Computed values

Na_1 on monolayer WSe2
functional: HSE06+D3(BJ)//r2SCAN+rVV10
remark: the same calculation in r2SCAN+rVV10 missed its lab check on metal adatoms
E_b of the adatom relative to the free atom (negative = bound): -0.846 eV

amorphous gallium-zinc oxide (1:1 Ga:Zn), O atom (bonded to 1 Ga and 3 Zn at 1.87 to 2.23 Å), defect-free, melt-quenched sample 3
functional: r2SCAN with semicore states
remark: such values missed their lab check; a learned potential made the glass
oxygen-17 quadrupolar coupling C_Q: -2.47 MHz

HfZrO4 (space group Pc), W on Hf's site next to interstitial H, net spin 1 μB at charge +2 and 2 μB at charge +1, in a metastable form at charge +1
functional: HISS
remark: the pair isn't bound at some charges
generalized coordinate change ΔQ, charge states +2/+1: 1.58 amu^½ Å
ΔR_max between charge states +2 and +1: 0.13 Å

Si3H8* → SiH3SiH2SiH2* + H* on I-precovered, Si-terminated tetragonal MoSi2(112) (5.6 I/nm²), 1.24 nm² surface supercell
functional: optB88-vdW//rev-vdW-DF2
remark: the same calculation in rev-vdW-DF2 missed its lab check on clean surfaces' barriers; the barrier may be far too high, as the path may not begin at the reactant's lowest pose; the surface itself rearranges; the layer rearranges into a higher form than its reference, and a lower one may exist; the search may have missed a lower arrangement of the layer; it binds differently on the clean surface
ΔE_TS relative to the clean surface (gas-phase reference for both): 0.90 eV

the reaction ScCp3* + H* → ScCp2* + CpH* on Al/Sc-terminated Al3Sc(111) precovered with 6.9 H per nm², 2.03 nm² cell
functional: harmonic transition-state theory on r2SCAN+rVV10//rev-vdW-DF2
remark: the same calculation in rev-vdW-DF2 missed its lab check on clean surfaces' barriers; the surface itself rearranges; the search may have missed a lower arrangement of the layer; a lower path, on which other bonds change too, may exist; only an estimate, as no saddle converged; may be too fast, as any rise to the separated fragments isn't counted
log10 of the forward rate constant in s⁻¹ at 200 °C, per site at unit coverages: -9.9
log10 of the forward rate constant in s⁻¹ at 300 °C, per site at unit coverages: -5.7
log10 of the forward rate constant in s⁻¹ at 400 °C, per site at unit coverages: -2.8

bare Pd(111), reacted MgCp2 (split into C5H5Mg (on Pd) and C5H5 (on Pd)), coverage 0.95 per nm²
functional: r2SCAN on r2SCAN+rVV10 geometries
remark: other products may be lower
work function after adsorption: 4.65 eV

first intermediate in the cleavage of the Ta–O bond of the Ta2O5 cluster model TaO(OH)2-OTaO(OH)2 by HF2⁻ in water, 4 further explicit waters, etchant at 1 mol/L, a path on which the metal first binds the new group; at this point: with the bond whole and a new group other than water on the metal
functional: B3LYP-D4/C-PCM
length of the Ta–O bond to the leaving group: 1.939 Å
Ta-F bond length (entering group): 1.990 Å
new bond–leaving group bond angle: 170 °

clean (-111) face of ZrO2 in the monoclinic phase, surface O atom (bonded to 3 Zr, and to Cl of the adsorbate; 0.5 Å below the adsorbate-free surface's top heavy atom) beside intact adsorbed ClF3, surface concentration Γ = 0.75 nm⁻²
functional: r2SCAN on r2SCAN+rVV10 geometries
remark: at best metastable, as a reacted form is lower
net Bader charge of the oxygen atom in the ground state: -1.12 e
Bader charge on core-ionised O, counting the hole's positive charge: -0.74 e

Zn_3 cluster on monolayer MoSe2, before reaction with the surface
functional: DFT (PBEsol)
remark: the same calculation in r2SCAN+rVV10 missed its lab check; the heaped form may be barely stable, or a saddle
flat-lying to heaped or upright conversion energy: 0.70 eV

Mo(CH2CHCH2)Cp(CO)2 adsorbed on Mo(321) precovered with 6.6 CO per nm², 1.67 nm² surface supercell
functional: optB88-vdW//rev-vdW-DF2
remark: the same calculation in rev-vdW-DF2 missed its lab check on clean surfaces; an adsorbate's ring lies on the surface, and has nearly left its metal; an adsorbed state may be short-lived
coverage-induced change in adsorption energy from the clean surface (positive if weaker): 1.64 eV

amorphous indium-zinc oxide (2:1 In:Zn), O atom (bonded to 2 In and 2 Zn; 3.50 Å from the defect) at an O vacancy (charge +2; the missing O was bonded to 2 In and 1 Zn; nearest metals In at 2.4 Å, Zn at 2.6 Å, In at 2.8 Å, In at 3.0 Å and In at 3.1 Å)
functional: LAK on r2SCAN geometries
remark: such values missed their lab check; a learned potential made the glass
oxygen-17 quadrupolar coupling C_Q: 2.14 MHz

diamond-cubic germanium (space group Fd-3m, cubic), S(Ge)-Sn(Ge), most stable geometry for each charge state
functional: r2SCAN meta-GGA
(+2/+1) thermodynamic transition level above the valence band edge: 0.02 eV
pressure dependence of the (+2/+1) level above E_V, d(E_T − E_V)/dP: 9 meV/GPa
linear pressure coefficient of E_CBM − ε(+2/+1): 37 meV/GPa

amorphous indium-gallium oxide (1:1 In:Ga), O atom (bonded to 3 In and 1 Ga at 2.07 to 2.19 Å), defect-free, melt-quenched sample 8
functional: r2SCAN with semicore states
remark: such values missed their lab check; a learned potential made the glass
oxygen-17 quadrupolar coupling C_Q: 1.78 MHz

zinc-blende gallium monoarsenide (space group F-43m, cubic), Ga(As)-Si(As), charge 0, spin 1/2, about C1 symmetry, nucleus: As with 4 Ga at 2.46 to 2.48 Å, 3.82 Å from the atom with the most spin
functional: HSE06 hybrid DFT
remark: sensitive to the k-mesh
⁷⁵As nuclear quadrupole coupling constant: 27.2 MHz
quadrupolar asymmetry parameter η_Q: 0.36
spin density integrated over the atom's Voronoi cell: 0.038 electrons
spin-up minus spin-down s occupation in the atom's PAW sphere: 0.001 electrons
integrated p spin density inside the atomic PAW sphere: 0.020 electrons
integrated d spin density inside the atomic PAW sphere: 0.001 electrons

gaseous MoCp2(OH)2, name: bis(cyclopentadienyl)dihydroxomolybdenum
functional: G0W0@ωB97X-D3(BJ)//ωB97X-D3(BJ)
remark: not checked against measurements
E_B of occupied level 7 (numbered from the HOMO, degenerate levels grouped): 10.7 eV
E_B of occupied level 8 (numbered from the HOMO, degenerate levels grouped): 11.0 eV
E_B of occupied level 9 (numbered from the HOMO, degenerate levels grouped): 12.8 eV
E_B of occupied level 10 (numbered from the HOMO, degenerate levels grouped): 12.9 eV
E_B of occupied level 11 (numbered from the HOMO, degenerate levels grouped): 13.3 eV
E_B of occupied level 12 (numbered from the HOMO, degenerate levels grouped): 13.6 eV

cubic yttrium sesquioxide (space group Ia-3, cubic), F(O)-V(Y), charge -1, spin 1/2, on the Y site with 6 O at a mean 2.28 Å, about C1 symmetry, nucleus: F with 3 Y at 2.26 to 2.41 Å, part of the defect, 5.05 Å from the atom with the most spin
functional: HSE06 hybrid DFT
remark: this charge is never the stable one; in a test radical the isotropic part was over 25% off the all-electron value
Fermi contact hyperfine constant for ¹⁹F: 0.01 MHz
¹⁹F dipolar hyperfine coupling T (A∥ = A_iso + 2T): 0.55 MHz

Nb on Hf's site in a stack of amorphous HfO2 between TiN(001) electrodes, interface #1, 2.1 Å from the electrode's outermost atomic layer, first shell of 1 N and 5 O, 8.6×10¹³/cm²
functional: HSE06 hybrid DFT
remark: one site in one model; only its sign was checked against measurements
shift of the metal/oxide barrier for electrons (positive toward higher effective work function): 0.13 eV

F on O's site in amorphous In-Ga-Zn oxide (In:Ga:Zn = 1:2:1), at an O site originally bonded to Ga at 1.88 Å, Ga at 1.93 Å, Ga at 1.98 Å
functional: HSE06 hybrid DFT
remark: a learned potential made the glass; not checked against measurements; one site in one model
Fermi level, counted upwards from the conduction band minimum, at which the ion takes two electrons and parts into a neutral O vacancy and a distant ion (charge +1): 0.86 eV

β-Ga2O3 (space group C2/m), S on O's site, charge +4, on the O site with 3 Ga at 1.84 to 1.94 Å, atom: Ga with 4 O at 1.86 to 2.06 Å and 1 S at 2.39 Å, 2.3 Å from the defect
functional: r2SCAN meta-GGA
remark: metastable, as the same atoms form a lower defect
net Bader charge on Ga in the ground state: 1.89 e
shift in the QTAIM atomic charge of Ga from its value in the defect-free crystal: -0.11 e

alpha-cristobalite SiO2 (101) surface carrying 4.9 × 10¹⁴ single silanols/cm², band of the O-H stretch of hydrogen-bonded OH bonded to Si (the lower in wavenumber of 2 such; one mode per cell) at the reacting site after the step Hf-O-H* + AlMe3 → Hf-O-AlMe2* + CH4 (earlier: HfCl4 binds at O-H and loses Cl as HCl, then H2O replaces the grafted group's Cl with OH, releasing HCl (three times)), 1.6 nm² supercell
functional: rev-vdW-DF2
remark: not checked against measurements; the product may have lower forms
infrared intensity I_⊥ (per cell, field perpendicular to the surface plane): 380 km/mol

amorphous indium-zinc oxide (1:2 In:Zn), O atom (bonded to 5 Zn; 3.06 Å from the defect) at interstitial H (charge -1; as H on metal; nearest metals Zn at 1.7 Å, Zn at 1.7 Å, Zn at 2.6 Å, Zn at 2.7 Å and Zn at 2.9 Å)
functional: r2SCAN meta-GGA
remark: such values missed their lab check; a learned potential made the glass; usually not the lowest form at this charge; includes a lasting rearrangement of the glass
oxygen-17 quadrupolar coupling C_Q: 1.96 MHz
η_Q: 0.23

cyclo[CCCHCHCH] adsorbed on Si-terminated PtSi(011) (axes b < a < c) precovered with 12.7 Pt per nm², 1.58 nm² cell
functional: RPBE//rev-vdW-DF2
remark: the same calculation in rev-vdW-DF2 missed its lab check on clean surfaces; the surface itself rearranges; the layer rearranges into a lower form than its reference; the layer is metastable
ΔE_form (ref. CH4(g) and H2(g)): 7.98 eV
coverage-induced change in adsorption energy from the clean surface (positive if weaker): 0.90 eV

amorphous indium-gallium oxide (1:5 In:Ga), O atom (bonded to 3 Ga; 2.69 Å from the defect) at an O vacancy holding one H (charge +1; as H on metal; the missing O was bonded to 4 Ga; nearest metals Ga at 1.9 Å, Ga at 2.2 Å, Ga at 2.3 Å, Ga at 2.5 Å and Ga at 3.3 Å)
functional: r2SCAN meta-GGA
remark: such values missed their lab check; a learned potential made the glass
oxygen-17 quadrupolar coupling C_Q: 6.30 MHz
η_Q: 0.42

Hf0.5Zr0.5O2 in the antipolar Pbca structure, dual-substituted on the cation sublattice with 3.12% Ca and 3.12% W, unstressed, disorder represented by a single Hf15Zr15CaWO64 quasirandom cell
functional: DFT (PBEsol)
remark: not checked against measurements
energy relative to the polar o-phase (Pca2_1): -14.5 meV per formula unit